Simulation summary

Task: estimate the DFT (PBEsol) result for a (11-20) slab of TiTa6Nb2 [P-3m1] (6.9 Å thick).
Answer: surface formation energy 2.5 J m-2

Q: What does optB88-vdW give for the (001) surface of LaRhIn2 [Cmcm] (7.9 Å film) (remark: doubtful: it includes the strain energy of another functional's geometry)?
A: The surface formation energy is 1.2 J m-2.

Q: What does CHGNet 0.3.0 (machine-learned potential) give for the (111) surface of ceria (CeO2) [Fm-3m] (15.6 Å film)?
A: The surface formation energy is 0.6 J m-2.
In experiments on CeO2 (Fm-3m), the mean surface energy is 0.86 J/m² (surface enthalpy, hydrated surface, averaged over facets, calorimetry on nanoparticles).

Task: estimate the r2SCAN meta-GGA result for a (100) slab of BaAuNiSn2 [P4/nmm] (9.4 Å thick).
Answer: surface formation energy 0.7 J m-2

Task: estimate the r2SCAN+SOC result for a (100) slab of Cu2GeS3 [Imm2] (7.5 Å thick) (remark: doubtful: it includes the strain energy of another functional's geometry).
Answer: surface formation energy 0.4 J m-2

Q: What does MACE-MPA-0 (machine-learned potential) give for a (101) slab of Sc3Co2Zn [P4/mmm] (11.8 Å thick)?
A: The surface formation energy is 1.7 J m-2.

Q: What does MACE-MPA-0 (machine-learned potential) give for a (110) slab of WPd3Cu2 [P4/mmm] (5.9 Å thick)?
A: The surface formation energy is 1.8 J m-2.

Q: What does DFT (PBEsol) give for the (001) surface of SrIrIn2 [Cmcm] (16.1 Å film)?
A: The surface formation energy is 1.0 J m-2.

Task: estimate the DFT (PBEsol) result for a (100) slab of Li4OBr2 [I4/mmm] (9.7 Å thick).
Answer: surface formation energy 0.4 J m-2

Q: What does MACE-MPA-0 (machine-learned potential) give for the (001) surface of Sc2IrO6 [P42/mnm] (4.7 Å film)?
A: The surface formation energy is 1.5 J m-2.

Q: What does SevenNet-0 (machine-learned potential) give for a (11-20) slab of Ru5Ni3 [P-6m2] (4.0 Å thick)?
A: The surface formation energy is 2.7 J m-2.

Q: What does HSE06 hybrid DFT give for the (110) surface of LuAg4 [I4/m] (9.4 Å film) (remark: doubtful: it includes the strain energy of another functional's geometry)?
A: The surface formation energy is 1.1 J m-2.

Task: estimate the DFT-LDA result for the (11-20) surface of Cd2ZnS2Te [P3m1] (6.2 Å film) (remark: doubtful: it includes the strain energy of another functional's geometry).
Answer: surface formation energy 0.4 J m-2

Task: estimate the r2SCAN meta-GGA result for a (100) slab of MgCdZn4O6 [C2/m] (13.0 Å thick).
Answer: surface formation energy 1.0 J m-2

Task: estimate the HSE06 hybrid DFT result for a (010) slab of VHf2NbC4 [C2/m] (6.3 Å thick) (remark: doubtful: it includes the strain energy of another functional's geometry).
Answer: surface formation energy 3.3 J m-2

Task: estimate the HISS result for a (110) slab of Ti2NiAu [P4mm] (8.9 Å thick) (remark: doubtful: it includes the strain energy of another functional's geometry).
Answer: surface formation energy 1.7 J m-2